rev-vdW-DF2 gives CH3CN/TiN(100) with mixed N/Ti termination a minimum bond length from adsorbed-species nitrogen to surface titanium of 2.18 Å, a C–H bond distance in the adsorbate of 1.10 Å, a length of the C–C bond in the adsorbed state of 1.45 Å and a C–N bond distance in the adsorbate of 1.16 Å.